Simulation summary

Cd2 Ge1 O6 Ti1 (space group R3)
functional: GGA-PBE
lattice constant a: 5.259 Å
lattice constant c: 15.10 Å
ρ_calc: 6.078 g/cm^3
average nearest-neighbor distance ⟨d_NN⟩: 1.976 Å
minimum first-shell coordination distance d_min of Ti: 1.924 Å
maximum first-shell Ti–neighbour separation r_max: 2.067 Å